* SiO₂ (silica) (space group C2, no. 5): r2SCAN+rVV10 density 1.96 g/cm³, energy above competing phases 34 meV/atom, cohesive energy 6.53 eV/atom; vs measured: SiO2 (tridymite, orthorhombic): density = 2.27 g/cm³; SiO2 (α-quartz, P3121): cohesive energy = 6.41 eV per atom
* WZn₃PrN₅ (space group P2₁, no. 4): r²SCAN density 6.81 g/cm³, energy above competing phases 87 meV/atom
* TaZrScN₄ (space group P4₁22, no. 91), NSP calculation: r²SCAN density 6.83 g/cm³, cohesive energy 6.90 eV/atom
* Ga₃In₈AuCs₈ (space group R-3c, no. 167): r2SCAN+rVV10 density 4.86 g/cm³, energy above competing phases 20 meV/atom, cohesive energy 2.30 eV/atom